DFT results

In the lab, MgO (Fm-3m) shows a formation enthalpy of -143.84 kcal/mol (fcc, 298 K). PW91 gives MgO (Fm-3m) a ΔE_f of -2.83 eV/atom.
r²SCAN predicts that SbPbAsO6 (P312) has a hole conductivity effective mass (directional harmonic mean) of 0.643 m_0.
GGA-PBEsol predicts that neutral interstitial hydrogen in nickel platinum fluoride NiPtF6 (R-3, No. 148) (32-atom host supercell) has a max. displacement of host atoms of 0.268 Å.
GGA-PBEsol predicts that the Au-Zn compound AuZn (R-3m, No. 166) has a density of states N(E) averaged over approximately E_F ± 0.4 eV of 0.232 states/eV per atom, an intraband plasma frequency ω_p (isotropic average) of 9.477 eV, an unscreened plasma energy in the basal plane of 9.478 eV, a ħω_p,c of 9.476 eV, a direction-averaged resistivity scaling figure of merit (ρ_0λ) of 8.183 10⁻¹⁶ Ω m² and a basal-plane resistivity scaling figure of merit (ρ_0λ) of 8.194 10⁻¹⁶ Ω m².